HISS run on an O vacancy near the interface of amorphous HfO2 on amorphous In2O3, 0.6 Å into the amorphous In2O3 from interface 1, at a site bonded to 1 Hf + 2 In (remark: one site in one model; the glass itself may hold the carrier; a lower state of another sort isn't counted; a lower structure may be missing; the same calculation in HSE06 missed its lab check) finished: +2/0 trap level above the valence band edge of amorphous In2O3 = 2.96 eV
r2SCAN run on cubic Mo3Al (space group Pm-3n, #223), Os(Mo) center, rich limits set by the pure elements or spontaneous vacancies, ignoring other compounds (remark: not checked against measurements) finished: dissolution energy of Os from bulk Os (Mo-rich) = 0.22 eV, dissolution energy of Os from bulk Os (Al-rich) = -0.12 eV
r2SCAN run on hexagonal WC (space group P-6m2, #187), Rh in solid solution, rich limits set by the pure elements or spontaneous vacancies, ignoring other compounds (remark: not checked against measurements) finished: Q_int (equilibrium, W-rich, from the most stable site) = 9.75 eV, Q_int (equilibrium, C-rich, from the most stable site) = 10.21 eV
ωB97M-V/C-PCM//B3LYP-D4 run on the aqueous cleavage of the Si-Si bond of SiH(SiH3)F-SiH3 (a cluster model of silicon) by OH⁻ with N(CH3)4⁺, 3 further explicit waters, etchant at 1 mol/L, its parts already together, associative path (remark: this method missed its lab check; the change with temperature is unreliable) finished: log10 of the pseudo-first-order Eyring rate constant per bond in s⁻¹ at 80 °C and 1 mol/L preassociated etchant = 6.5
CCSD(T)//ωB97X-D3(BJ) run on gas-phase dissociation SbMe2(tBu) → SbMe(tBu) + CH3 (remark: not checked against measurements) finished: bond dissociation energy at 0 K = 2.51 eV
HSE06 run on Ga3AlP4 (space group P-43m), Bi on P's site, an ordered alloy finished: only thermodynamically stable charge state = 0.00 e
DD-PBE0 on HSE06 geometries run on wurtzite GaN (space group P63mc), Al on Ga's site next to Fe on Ga's site, charge 0, spin 5/2, about C1 symmetry, nucleus: Ga with 4 N at 1.94 to 1.96 Å, 3.17 Å from the atom with the most spin (remark: the isotropic part lacks core polarization) finished: Fermi contact term for ⁶⁹Ga = 6.79 MHz, anisotropic part (A∥ − a_iso)/2 of the ⁶⁹Ga hyperfine interaction = 0.99 MHz
r2SCAN+rVV10 run on a single In adatom on Zn(0001) (remark: this method missed its lab check on barriers) finished: E_a for hopping along the fast-diffusion direction = 0.013 eV